Computed values

## Sc$_{2}$CS (space group P6$_{3}$/mmc)
vdW-DF-cx results
heat of formation: -1.57 eV per atom

## W$_{2}$RuCuAl$_{8}$ (space group P312)
MACE-MPA-0 (machine-learned potential) results
heat of formation: -0.14 eV per atom

## Lu$_{2}$H$_{2}$ClI$_{3}$ (space group P3m1)
r²SCAN+D3(BJ) results
heat of formation: -1.59 eV per atom

## CsLaPbF$_{6}$ (space group P3)
DFT (r2SCAN) results
heat of formation: -3.49 eV per atom

## ScZrSnN (space group P-6m2)
hybrid DFT (HSE06) results
remark: doubtful: it includes the strain energy of another functional's geometry
heat of formation: -1.31 eV per atom

## MgCaO2 (space group Pmmn)
vdW-DF-C09 results
remark: doubtful: it includes the strain energy of another functional's geometry
heat of formation: -3.08 eV per atom

## PbGe5 (space group P-4m2)
r²SCAN+rVV10 results
heat of formation: 0.14 eV per atom

## Cu$_{2}$CdHfS$_{2}$Se$_{2}$ (space group Fmm2)
DFT (r2SCAN) results
heat of formation: -0.83 eV per atom

## K$_{3}$VSe$_{4}$ (space group I-43m)
DFT (r2SCAN) results
heat of formation: -1.22 eV per atom

## Ca$_{2}$Sn$_{4}$Se$_{5}$S (space group Cmmm)
DFT (PBEsol) results
heat of formation: -0.98 eV per atom

## Mn4Pd3Pt (space group P4/mmm)
hybrid DFT (HSE06) results
remark: not the ground state
heat of formation: -0.71 eV per atom

## Sc$_{3}$CdGa$_{2}$ (space group P4/mmm)
hybrid DFT (HSE06) results
heat of formation: -0.54 eV per atom

## Sm$_{2}$ZnAl (space group P4/mmm)
PET-OMat-S (machine-learned potential) results
heat of formation: -0.37 eV per atom

## Ga$_{3}$AlP$_{3}$N (space group Pmm2)
PET-OMat-S (machine-learned potential) results
heat of formation: -0.44 eV per atom

## Fe$_{2}$Ni (space group Cmmm)
vdW-DF2 results
heat of formation: 0.02 eV per atom

## GePb$_{3}$ (space group I-42d)
LAK results
heat of formation: 0.14 eV per atom